1. trigonal potassium scandium copper phosphide KScCu2P2 (#164): DFT-r2SCAN R(450 nm) 36 %, R(550 nm) 45 %, R(633 nm) 47 %, R(650 nm) 45 %
2. monoclinic Sr-Pt-Bi compound Sr4Pt2Bi5 (#10): r2SCAN+rVV10 R(450 nm) 48 %, R(550 nm) 46 %, R(633 nm) 47 %, R(650 nm) 47 %
3. hexagonal palladium tin arsenide Pd6Sn2As (#189): DFT-r2SCAN R(450 nm) 52 %, R(550 nm) 60 %, R(633 nm) 62 %, R(650 nm) 62 %
4. tetragonal Mn-Fe compound Mn3Fe (#123): DFT-r2SCAN R(450 nm) 53 %, R(550 nm) 64 %, R(633 nm) 64 %, R(650 nm) 64 %
5. cubic Ag-Au compound AgAu7 (#225): DFT-r2SCAN R(450 nm) 39 %, R(550 nm) 54 %, R(633 nm) 93 %, R(650 nm) 94 %
6. hexagonal Ca-Pd-Al compound CaPd6Al4 (#187): DFT-r2SCAN R(450 nm) 48 %, R(550 nm) 52 %, R(633 nm) 59 %, R(650 nm) 60 %
7. Ni2TiGa (P63/mmc): DFT-r2SCAN R(450 nm) 46 %, R(550 nm) 50 %, R(633 nm) 52 %, R(650 nm) 53 %
8. orthorhombic scandium hafnium platinum germanide ScHfPt4Ge2 (#38): DFT-r2SCAN R(450 nm) 50 %, R(550 nm) 50 %, R(633 nm) 48 %, R(650 nm) 48 %
9. tetragonal Mg-Ir-Pd compound Mg4IrPd3 (#123): DFT-r2SCAN R(450 nm) 55 %, R(550 nm) 59 %, R(633 nm) 68 %, R(650 nm) 69 %
10. trigonal Ca-Pd-Ga compound Ca2PdGa6 (#164): DFT-r2SCAN R(450 nm) 58 %, R(550 nm) 67 %, R(633 nm) 68 %, R(650 nm) 69 %
11. Fe4Ni2GeSi (P-4m2): DFT-r2SCAN R(450 nm) 49 %, R(550 nm) 51 %, R(633 nm) 54 %, R(650 nm) 54 %
12. monoclinic La-Pd-Zn compound La2Pd2Zn3 (#12): DFT-r2SCAN R(450 nm) 51 %, R(550 nm) 60 %, R(633 nm) 59 %, R(650 nm) 60 %